First-principles data

Sc2SnP (space group R-3m); HISS; elastic constant C13 59.54 GPa; elastic constant C33 157.7 GPa; elastic constant C44 51.92 GPa; Poisson's ratio (Hill average) 0.270; longitudinal speed of sound in a polycrystal 5.636 km/s; transverse speed of sound in a polycrystal 3.165 km/s